VBr2I in Cmcm, S-for-Br substitution, 1 in 16 / r2SCAN+D3(BJ)-ATM (remark: doubtful: the cells may differ in a second way, such as a distortion that only some of them made, so their differences needn't come from the stated change) / electronic density of states near the Fermi level (within about 0.4 eV): 0.333 states/eV per atom / near-E_F spin polarization: 98.56 %
In4BiTe3 in I4/mmm, neutral Te-on-Bi antisite, 32-atom cell / r2SCAN / electronic density of states near the Fermi level (within about 0.4 eV): 0.368 states/eV per atom
vanadium(IV) oxide(R), S-for-O substitution, 1 in 16 / EV93 / electronic density of states near the Fermi level (within about 0.4 eV): 0.359 states/eV per atom / near-E_F spin polarization: 94.60 % / net magnetic moment of the simulation cell (spin only): 7.995 μB / largest single-site spin moment (m_max): 1.378 μB
MgSc5Cu3Ni3 in Imm2 / r2SCAN / electronic density of states near the Fermi level (within about 0.4 eV): 0.625 states/eV per atom / ΔE_mix vs. Immm MgSc5Cu6 and Immm MgSc5Ni6: 1.050 meV/atom
NiAs-type aluminium phosphide in P6_3/mmc, neutral P self-interstitial, 48-atom cell / HSEsol / electronic density of states near the Fermi level (within about 0.4 eV): 0.103 states/eV per atom
TiAl3-type TaPd3, Al-for-Ta substitution, 1 in 9 / r2SCAN / electronic density of states near the Fermi level (within about 0.4 eV): 0.370 states/eV per atom
SrGa6 in P4/mmm, Hg-for-Ga substitution (3-fold site), 1 in 24 / PBEsol / electronic density of states near the Fermi level (within about 0.4 eV): 0.302 states/eV per atom
Zr3In in I4/mmm, neutral Zr-site vacancy (site 2 of 2), 36-atom cell / BEEF-vdW / electronic density of states near the Fermi level (within about 0.4 eV): 1.031 states/eV per atom